{"formula": "oxygen vacancy with incorporated hydrogen near the interface between amorphous Al2O3 and the amorphous SiO2 beneath it", "case": "1.7 Å into the amorphous SiO2 from interface 1", "xc": "HSE06", "remark": "one site in one model; not checked against measurements", "binding energy (positive if bound) relative to a free H atom (charge +1 before and after) [eV]": 4.17, "binding energy (positive if bound) relative to a free H atom (charge 0 before and after) [eV]": 0.55, "binding energy (positive if bound) relative to a free H atom (Fermi level at mid-gap of amorphous Al2O3) [eV]": 3.78, "binding energy (positive if bound) relative to a free H atom (Fermi level at the CBM of amorphous Al2O3) [eV]": 2.14}
{"formula": "initially bare amorphous InGaZnO4, then with 0.9 HBr per nm² added", "case": "recoil ejection of Br from the surface, kick along the outward normal to the Br atom, which has 2 Br-Zn bonds to the surface and is outermost, 1.16 nm² cell at 0 K", "xc": "r²SCAN", "remark": "not checked against measurements; not converged with the k-mesh; a learned potential made the glass", "frozen-atom removal energy (to take neutral Br far away with every atom frozen) [eV]": 4.32}
{"formula": "amorphous mixed oxide of indium, gallium and zinc in the atomic proportions 2:3:1", "case": "In atom (bonded to 6 O; 3.70 Å from the defect) at an O vacancy holding two H (charge +2; as one H on metal and a hydroxyl; the missing O was bonded to 1 In and 2 Ga; nearest metals Ga at 1.9 Å, In at 2.1 Å, Ga at 2.5 Å, In at 3.1 Å and Ga at 3.5 Å)", "xc": "LAK on r²SCAN geometries", "remark": "such values missed their lab check, which had only other elements; a learned potential made the glass", "quadrupole coupling C_Q of ¹¹⁵In [MHz]": 238}
{"formula": "bare cubic TaN(100), distorted", "case": "C atom (bonded to 2 O and C, and to Ta of the surface) of intact adsorbed CF3COOH, coverage 0.65 per nm²", "xc": "PBEsol ΔSCF on r²SCAN+rVV10 geometries", "remark": "not checked against measurements; the thin slab distorts; the surface is metastable, as it has a lower form; the slab is probably too thin, so it may be 0.4 eV off", "core-level C 1s binding-energy shift (relative to C bonded to 2 O and C in gaseous CF3COOH, after adding the adsorbate-free surface's work function) [eV]": -5.86}
{"formula": "polar orthorhombic (Pca21) HfO2 with Tb on 6.25% of the cation sites and compensating vacancies on 1.56% of the O sites", "case": "stress-free, one quasi-random Hf30Tb2O63 cell, single domain, axis 1 the long one and 3 along the polarization as counted from fluorite", "xc": "HSE06", "remark": "not checked against measurements", "piezoelectric constant d33 [pm/V]": -1.7, "piezoelectric constant d31 [pm/V]": -3.6, "piezoelectric constant d32 [pm/V]": -1.7, "piezoelectric constant d15 [pm/V]": -3.6, "piezoelectric constant d24 [pm/V]": 5.5, "piezoelectric constant d33,f of a clamped film (along c) [pm/V]": -3.17}
{"formula": "amorphous In-Ga oxide (In:Ga = 3:1)", "case": "In atom (bonded to 6 O; 3.61 Å from the defect) at interstitial H (charge -1; as H on metal; nearest metals In at 1.8 Å, In at 1.9 Å, Ga at 2.8 Å, In at 3.1 Å and In at 3.4 Å)", "xc": "r²SCAN", "remark": "not checked against measurements; a learned potential made the glass; usually not the lowest form at this charge; without the cell's charged background, about 0.2 eV higher per unit of positive charge; with the core hole its sign may differ", "initial-state In 1s binding-energy shift (relative to its element's mean in the defect-free film) [eV]": -0.01, "initial-state In 1s binding-energy shift (relative to the same atom without the defect) [eV]": -0.02}
{"formula": "gas-phase ligand-exchange reaction TiF4 + SnCl4 → TiClF3 + SnCl3F", "xc": "ωB97X-D3(BJ)", "Ti-Cl distance (new bond in the first product) [Å]": 2.17, "Ti-Cl Mayer bond order (new bond in the first product)": 1.12, "Hirshfeld charge on the Ti in the first product [e]": 0.74, "Sn-F distance (new bond in the second product) [Å]": 1.89, "Sn-F Mayer bond order (new bond in the second product)": 0.87, "Hirshfeld charge on the Sn in the second product [e]": 0.65}
{"formula": "surface step Al(C2H5)3(ads) → Al(C2H5)2(ads) + C2H5(ads) on Al/Sc-terminated Al3Sc(111) with a preadsorbed I coverage of 5.2 nm⁻²", "case": "1.16 nm² cell", "xc": "RPBE//rev-vdW-DF2", "remark": "the saddle has no imaginary mode on a rigid slab; any barrier to entering the layer is left out", "energy of the transition state relative to the gas-phase reactant [eV]": 1.06}